DFT results

1. peroxide O-O bond arising from self-trapping of holes (net charge +2) in low-density InGaZnO4 glass (ρ = 4.75 g·cm⁻³), on atoms up to a few Å from a valence-band-edge O atom initially bound to Zn at 1.91 and 1.98 Å and to In at 2.06 Å, Fermi energy at the conduction band edge, with respect to the perfect film: DD-PBE0 (remark: a learned potential made the glass; not checked against measurements, and a related check on crystals missed; one site in one model) defect formation energy E^f[X^q] for q = +2 5.29 eV
2. non-crystalline SiO2 with 4.1 surface OH groups per square nanometer, reaction O-H* + Ge2H6 → O-GeH3* + GeH4, 1.45 nm² supercell: optB88-vdW//r2SCAN+rVV10 (remark: r2SCAN+rVV10 missed its lab check on barriers; one patch of a glass that a learned potential made; the slab has a lower form) barrier height measured from the adsorbed state 2.07 eV, ETS − E(separated reactants) 1.34 eV
3. amorphous Al2O3 with 7.2 OH per nm², reaction MoCl5 → MoCl4* + Cl* at a full inhibitor layer of (dimethylamino)dimethyl(octyl)silane (bound by SiMe2(nOct)(NMe2) + H* → SiC10H23* + C2H7N; 2.7 per nm²), less one molecule per cell,, 1.11 nm² cell, gas at 10 Pa: transition-state theory on r2SCAN+rVV10 (remark: not checked against measurements; energies may be too low, as the slab itself rearranged; from a constrained structure, not a true saddle; one patch of a glass that a learned potential made; the slab has a lower form; the top may be a constrained point on the way into the layer; with estimated vibrations) log10 of the pre-exponential factor for the reaction from the adsorbed state in s⁻¹ at 400 °C 11.0, common logarithm of the forward reaction rate coefficient (per second, from the adsorbed state) at 400 °C 9.3
4. otherwise clean silicon (001)-2×1 surface with one germanium atom just beneath the site, reaction SiH2Cl* → SiH2* + Cl* (decomposition of an adsorbed fragment; the group's Cl moves to a surface Si atom that is three or more bonds from its site, and its Si atom bonds to a surface Si atom that is two bonds from its site) at the two atoms of one dimer (Si-SiH2Cl and Si-Cl), 2.36 nm² surface cell: HSE06-D3(BJ)//r2SCAN+rVV10 (remark: not checked against measurements; a state with two lone dangling bonds may have a lower, spin-polarized form) ΔE_rxn -0.62 eV
5. elementary step CF3C(O)CC(CF3)O* + * → CC(CF3)O* + CF3CO* on Ir(111): rev-vdW-DF2 breaking C–C bond length in the transition state 1.98 Å, magnitude of the imaginary frequency at the transition state in the rigid-slab approximation 323 1/cm, Bader charge on the adsorbate in the transition state (net) -1.15 e, zero-point energy contribution to the forward activation barrier -0.09 eV
6. Cl-transfer step from adsorbed RuCl4 to the Ru(0001) surface, RuCl4* → RuCl3* + Cl*: harmonic transition-state theory on optB88-vdW//rev-vdW-DF2 (remark: the same calculation in rev-vdW-DF2 missed its lab check on barriers; it probably has a faster way to split; further bonds break past the saddle) log10 of the forward rate constant in s⁻¹ at 200 °C 10.3, log10 of the forward rate constant in s⁻¹ at 300 °C 10.8, log10 of the forward rate constant in s⁻¹ at 400 °C 11.1, common logarithm of the rate constant of the back reaction in s⁻¹ per site, at 300 °C and unit coverages 9.2, log10 of the reactive uptake coefficient per gas-surface collision at T = 300 °C 0.0
7. tungsten (Im-3m), Mn_W at the unstable stacking fault along the 1/2[1-11] slip path on (110): r2SCAN meta-GGA Bader charge of Mn at the site nearest the fault plane 0.33 e, nearest-neighbour distance of Mn at the site closest to the fault plane 2.719 Å, QTAIM charge of Mn at a site remote from the fault 0.37 e, shortest bond length of Mn in the bulk-like region away from the fault 2.741 Å, V_rel (far from the fault) -2.2 Å^3
8. La_i in a-SiOCN:H (11% H), most stable site in each amorphous cell, cell-averaged: PBEsol on r2SCAN geometries (remark: not checked against measurements; the glass is a bond-switching model) charge-state transition level (3+/+) referenced to the VBM 0.69 eV
9. Rh(C2H4)2Cp adsorbed on Rh(111) precovered with 5.7 NH per nm², surface cell area 1.57 nm²: rev-vdW-DF2 sum of net atomic Bader charges over the adsorbate 0.01 e, work function change upon adsorption, ΔΦ -0.08 eV, largest harmonic frequency of the adsorbed species 3155 1/cm
10. F adatom on bcc Mo(100), one per surface cell, surface unit cell of area 159 Å²: LAK + Boltzmann transport (remark: the same calculation in r2SCAN missed its lab check; the bare face reconstructs in this cell) diffuse scattering fraction 1 - p (0 for specular scattering) 0.668, dρ/d(1/t) per surface in the thick-film limit 8.98 μΩ cm nm, diffuse electron scattering cross section per defect 5.6 Å², Δ(ρt) relative to the clean surface, per defect per nm² 0.75 μΩ cm nm
11. the gas-phase reaction Si(CH3)3(OCH(CH2N(CH3)2)(CH3)) → Si(CH3)3(OCH(CH2NCH3)(CH3)) + CH3: ωB97M-V//PBE0-D3(BJ) (remark: not checked against measurements) reaction enthalpy ΔrH at T = 298 K 323.8 kJ mol⁻¹
12. TiI3 adsorbed on Si-terminated TiSi(210) (axes b < c < a): r2SCAN+rVV10//rev-vdW-DF2 (remark: the same calculation in rev-vdW-DF2 missed its lab check) ΔE_ads (negative for stable adsorption) -3.67 eV, formation energy referenced to solid Ti and gas-phase HI and H2 -6.49 eV